First-principles data

| Formula | Case | Method | Kinetic energy of the departing fragment along the normal (at 14.91 fs) [eV] | Kinetic energy of the departing fragment along the normal (at 30.39 fs) [eV] | Kinetic energy of the departing fragment along the normal (at 47 fs) [eV] | Kinetic energy of the departing fragment along the normal (at 61.85 fs) [eV] | Kinetic energy of the departing fragment along the normal (at 82.85 fs) [eV] | Kinetic energy of the departing fragment along the normal (at 103.84 fs) [eV] |
|---|---|---|---|---|---|---|---|---|
| reconstructed clean m-HfO₂(001) surface, subsequently with S substituted for O at 8.5 nm⁻² | recoil ejection of HfS from the surface, outward-normal kick to the whole HfS group incl. shared ligands, 2 Hf-O, 3 Hf-S and 1 S-Hf bonds to the surface, Hf 1.38 Å below the highest atom, 1.06 nm² cell, 0 K, one trajectory, 15.58 eV recoil, departing fragment = kicked atoms plus ligands that stayed on them, minus any that broke away | r2SCAN molecular dynamics | 13.72 | 11.19 | 9.52 | 8.32 | 6.61 | 5.13 |